| crystal | space group | method | bulk elastic modulus [GPa] |
|---|---|---|---|
| V₈Ru₁₆ZnGe₇ | Fm3̄m | r²SCAN | 258 |
| Mn₂Fe₅ | P1̄ | r²SCAN | 122 |